Pd2HgFeO4 (space group C2/m) was studied in DFT (LDA), where its V/N equals 12.4 Å^3/atom.